Al solute at the Σ5 (310)[001] STGB in bcc Mo, solute in place of Mo, solute density per area 6.37 nm⁻² | PBEsol + Landauer transport (remark: the same calculation in r2SCAN missed its lab check on pure metals' clean boundaries; the solute changed the boundary's structure; may not be converged) | specific resistance added to the clean boundary's 0.887 fΩ m² | specific resistance 1.53 fΩ m² | mean electron reflection probability 65.9 % | Landauer conductance per area 0.4319 ×10¹⁵ S/m²